Crystal & Symmetry & System & Theory & Remark & Surface energy σ [J/m^2] & measured \\
\hline
Sc3CoIn2 & P4/mmm & (110) surface, 4.5 Å film & MACE-MPA-0 (machine-learned potential) & - & 1.0 & - \\
KGaSe$_2$ (001) & C2/c & 21.4 Å slab & LDA & doubtful: it includes the strain energy of another functional's geometry & 0.4 & - \\
Mn$_3$Fe$_3$Ni$_4$ (110) & P4/mmm & 6.9 Å slab & PET-OMat-S (machine-learned potential) & - & 2.3 & - \\
SrNbIr (100) & P4/nmm & 11.3 Å slab & HSE06 & doubtful: it includes the strain energy of another functional's geometry & 1.4 & - \\
In5NP4 & R3m & (11-20) surface, 8.1 Å film & r2SCAN & - & 0.6 & - \\
ZnAlPS (11$\bar{2}$0) & R3m & 9.6 Å slab & PET-MAD-S 1.6+D3(BJ) (machine-learned potential) & - & 0.9 & - \\
elemental silver (311) & - & 12.2 Å slab & SCC-DFTB (tight binding) & - & 1.2 & Ag (Fm-3m): mean surface energy = 1.14 J/m² \\
CdHgS2 & P-4m2 & (100) surface, 6.2 Å film & LDA & doubtful: it includes the strain energy of another functional's geometry & 0.5 & - \\
Ba2Mg6In & C2/m & (100) surface, 15.9 Å film & optB88-vdW & doubtful: it includes the strain energy of another functional's geometry & 0.5 & - \\
gallium tantalate (100) & C2/m & 6.0 Å slab & PBEsol & - & 1.9 & - \\
ordered Mg$_{0.2}$Cd$_{0.8}$S$_{0.6}$Se$_{0.4}$ (11$\bar{2}$0) & R3m & 6.3 Å slab & PET-MAD-S 1.6 (machine-learned potential) & - & 0.5 & - \\
ordered CdS$_{0.4}$Se$_{0.6}$ (100) & C2 & 14.2 Å slab & r2SCAN+rVV10 & - & 0.9 & - \\